Simulation summary

r2SCAN meta-GGA predicts that a (310)-oriented surface of InS (I4/mmm) has an E_surf of 0.37 J/m2.
r2SCAN meta-GGA gives a (112)-oriented surface of Hf2CoAl8 (P4/mmm) (non-spin-polarized) an E_surf of 1.53 J/m2.